Computed values

Crystal & Space group & Method & Remark & Result \\
\hline
AgSbF4 & Pmn21 & PET-MAD-S 1.6 (machine-learned potential) & doubtful: it relaxed to a cell whose proportions differ from the given one's by over 8% & min. optical phonon freq. at Γ (imag. as negative) -97.28 cm-1 \\
MoRuCu & #107 & GGA-PBEsol & - & volume 13.5 A^3/atom \\